formula & case & method & remark & initial-state energy relative to the isolated neutral dangling bond and gas-phase H2S [eV] & ΔEFS vs. DB⁰ + H2S(g) [eV] \\
\hline
Si dangling bond back-bonded to three C atoms near the interface of SiO2 on the polar (0001) and (000-1) faces of 4H-SiC & 0.8 Å into the 4H-SiC from interface 1, the Si face, (0001), of 4H-SiC against SiO2, total charge 0, reaction: Si• + H2S → Si-SH + H & HISS & one path at one site in one model; not checked against measurements & 0.77 & 2.37 \\